Calculated properties

At the SevenNet-l3i5 (machine-learned potential) level, NaNi2Ga intermetallic in P63/mmc shows an elastic constant C44 of 4.56 GPa and a Poisson's ratio (Hill average) of 0.310.
At the PET-OMat-S (machine-learned potential) level, Ba2LiAg3Al4 intermetallic in P-4m2 shows an elastic constant C44 of 12.07 GPa, a Poisson's ratio (Hill average) of 0.398, a longitudinal speed of sound in a polycrystal of 3.396 km/s, a transverse speed of sound in a polycrystal of 1.399 km/s and an elastic Debye temperature of 163.1 K.
At the SevenNet-0 (machine-learned potential) level, TiCoNi2 intermetallic in P4/mmm (constrained to the TiNi2Pd lattice) (remark: doubtful: it relaxed to a cell whose proportions differ from the given one's by over 8%) shows an elastic constant C44 of 70.74 GPa, a Poisson's ratio (Hill average) of 0.380, a longitudinal speed of sound in a polycrystal of 5.126 km/s, a transverse speed of sound in a polycrystal of 2.257 km/s and an elastic Debye temperature of 323.9 K.
At the r2SCAN level, MnFe2Al3 intermetallic in P4/mmm (remark: doubtful: it relaxed to a cell whose proportions differ from the given one's by over 8%) shows an elastic constant C44 of 43.65 GPa, a largest spin moment on one atom of 3.362 μB and an orbital moment of the most magnetic element of 0.022 μB.
At the PET-OMAD-S (machine-learned potential) level, InAl5P2As4 in P3m1 shows an elastic constant C44 of 30.06 GPa, a Poisson's ratio (Hill average) of 0.285, a Vickers hardness (empirical estimate) of 5.233 GPa, a longitudinal speed of sound in a polycrystal of 5.583 km/s, a transverse speed of sound in a polycrystal of 3.059 km/s and an elastic Debye temperature of 357.9 K.
At the PET-OMat-S (machine-learned potential) level, scheelite-type lead tungstate in I41/a shows an elastic constant C44 of 19.63 GPa, a Poisson's ratio (Hill average) of 0.349, a longitudinal speed of sound in a polycrystal of 3.453 km/s, a transverse speed of sound in a polycrystal of 1.662 km/s and an elastic Debye temperature of 221.9 K.
At the MACE-MPA-0 (machine-learned potential) level, copper yttrium manganese selenide (Cu2YMnSe4) in I-42m shows an elastic constant C44 of 1.19 GPa and a Poisson's ratio (Hill average) of 0.465.
According to SevenNet-l3i5 (machine-learned potential), CsScS2 in P63/mmc has an elastic constant C44 of 22.87 GPa, a Poisson's ratio (Hill average) of 0.270, a longitudinal speed of sound in a polycrystal of 4.595 km/s, a transverse speed of sound in a polycrystal of 2.579 km/s and an elastic Debye temperature of 288.1 K.
According to PBEsol, Hg3Zn3SSe5 in P3m1 has an elastic constant C44 of 16.28 GPa, a Poisson's ratio (Hill average) of 0.352, a longitudinal speed of sound in a polycrystal of 3.495 km/s, a transverse speed of sound in a polycrystal of 1.669 km/s and an elastic Debye temperature of 191.0 K.
According to PET-OMat-S (machine-learned potential), Rb2K2ZnBi2 intermetallic in R-3m has an elastic constant C44 of 2.95 GPa, a Poisson's ratio (Hill average) of 0.282, a longitudinal speed of sound in a polycrystal of 2.149 km/s, a transverse speed of sound in a polycrystal of 1.185 km/s and an elastic Debye temperature of 107.6 K.
According to PBEsol, Mg2Cu intermetallic in Fm-3m (constrained to the Mg2Ni lattice) has an elastic constant C44 of 9.09 GPa, a Poisson's ratio (Hill average) of 0.398, a longitudinal speed of sound in a polycrystal of 5.002 km/s, a transverse speed of sound in a polycrystal of 2.060 km/s and an elastic Debye temperature of 261.5 K.
At the HSE06 level, LiHfCoGe in F-43m shows an elastic constant C44 of 113.5 GPa, a Poisson's ratio (Hill average) of 0.243, a longitudinal speed of sound in a polycrystal of 5.333 km/s, a transverse speed of sound in a polycrystal of 3.107 km/s and an elastic Debye temperature of 435.0 K.